Simulation summary

r2SCAN meta-GGA gives hexagonal BaS3Ti in No. 194 a plasma frequency ω_p of 0.49 eV, an rms Fermi velocity ⟨v_F²⟩^(1/2) of 2.13 ×10⁵ m/s, a ρ_0 × λ of 475 ×10⁻¹⁶ Ω m², a smallest principal plasma frequency of 0.47 eV, a maximum plasma frequency of 0.53 eV and a best-axis ρλ of 437 ×10⁻¹⁶ Ω m². r2SCAN meta-GGA predicts that TcV in No. 221 has a plasma frequency ω_p of 5.44 eV, an rms Fermi velocity ⟨v_F²⟩^(1/2) of 6.90 ×10⁵ m/s and a ρ_0 × λ of 12.4 ×10⁻¹⁶ Ω m².